First-principles data

formula; space group; method; V/N [Å^3/atom]
Ba5WN5 (barium tungsten nitride); C2/m, #12; r2SCAN+rVV10; 26
ThCuIn; F-43m; r2SCAN; 25